r²SCAN run on RhPt2As4P2 [Pbca], slab: large (remark: −0.41 eV and −0.46 eV on other faces) finished: r²SCAN ΔE_ads(S) = 0.03 eV
r²SCAN run on Ag11Sb [C2/m], (001) face, slab: large finished: r²SCAN ΔE_ads(S) = 0.21 eV
r²SCAN run on ZrTaO4 [P2_1/c], (11-1) face finished: r²SCAN ΔE_ads(S) = -2.27 eV
r²SCAN run on Li2Y3Au3 [P6_3/mcm] (remark: −3.60 eV and −3.47 eV on other faces) finished: r²SCAN ΔE_ads(S) = -2.56 eV
r²SCAN run on Ni2Ge [Pnma], slab: large (remark: −1.67 eV on another face) finished: r²SCAN ΔE_ads(S) = -1.18 eV
r²SCAN run on Cu2SnSb2 [P6_3/mmc], (0001) face, slab: large finished: r²SCAN ΔE_ads(S) = 0.32 eV
r²SCAN run on Ni2Cu5Sn4Sb4 [P-3m1], (0001) face, slab: large finished: r²SCAN ΔE_ads(S) = 0.50 eV
r²SCAN run on lutetium(III) selenide (Lu2Se3) [R-3c], (01-12) face finished: r²SCAN ΔE_ads(S) = 0.45 eV